First-principles data

At the r2SCAN level, MgHgCdS3 (space group Imm2) shows a computed smallest direct gap of 1.444 eV.

According to BLYP+D3, ordered AuCd0.5Zn1.5Al0.5Ga0.5S4 (space group P1, No. 1) has a volume of 21.0 Å³/atom.

At the r2SCAN level, Sc2MgGeO6 (space group P-3m1, No. 164) (biaxial ε_∥ = +0.8%, (0001) plane) (remark: doubtful: differences from other cells or methods may come from unequal k-meshes, smearings or other settings; without LO-TO splitting) shows a top optical phonon of 787 cm-1.

At the PET-MAD-S 1.6 (machine-learned potential) level, CdAuNi2 (space group P4/mmm, No. 123) shows a lowest optical phonon at the zone centre (negative if imaginary) of 93.15 cm⁻¹.

At the PBEsol level, ZnCuTiMg (space group F-43m, No. 216) (at 20 GPa) shows a volume of 12.9 Å³/atom.

At the optB88-vdW level, ZrYSb2 (space group R-3m, No. 166) shows a volume of 27.5 Å³/atom.

At the TM level, ordered Rb0.5Cs0.5AgAuP (space group C2, No. 5) shows an energy of formation of -0.13 eV/atom.

At the r2SCAN level, Ga2Au2HfBa (space group P-6m2, No. 187) shows a density of states within about 0.2 eV of the Fermi level of 0.449 states/eV per atom, a Drude plasma energy (mean over directions) of 3.251 eV, a Drude plasma energy (in the basal plane) of 3.739 eV, a Drude plasma energy (along c) of 1.938 eV, a resistivity times mean free path, ρλ (mean over directions) of 24.81 10⁻¹⁶ Ω m² and a resistivity times mean free path, ρλ (in the basal plane) of 22.21 10⁻¹⁶ Ω m².

At the HSE06 level, Sr2LaTaO6 (space group R-3) shows a computed smallest direct gap of 5.487 eV.

At the HSE06 level, Al2RhPt2Ru (space group P-4m2, No. 115) shows a computed band gap of 0.00 eV.

According to r²SCAN-L, CaTi2Ir2 (space group I4/mmm) has an energy of formation of -0.78 eV/atom.

At the rMGGAC level, ordered Mg0.5Cd0.25Zn0.25Se (space group Cm, No. 8) (biaxial ε_∥ = -1.6%, (001) plane) shows a computed band gap of 2.93 eV.

According to r²SCAN+D3(BJ), α-tin (biaxial ε_∥ = +1.5%, (001) plane) has a computed band gap of 0.00 eV. In experiments on unstrained Sn (α, Fd-3m), the band gap is 0.0 eV (0 K).

According to ωB97X, HfCaN2 (space group R-3m, No. 166) has a computed smallest direct gap of 7.018 eV.

At the r²SCAN+rVV10 level, Cu3Li2KP2 (space group R-3m, No. 166) shows an energy of formation of -0.43 eV/atom.

At the PBEsol level, Cu4Sc3Si2 (space group P-62m, No. 189) (with the lattice vectors of Sc3Zn4Si2) shows a resistivity from phonons at 300 K (in the basal plane) of 35.35 μΩ cm, a resistivity from phonons at 300 K (along c) of 18.80 μΩ cm, an electron-phonon coupling constant λ of 0.331 and an electrons' mean free path at 300 K of 5.417 nm.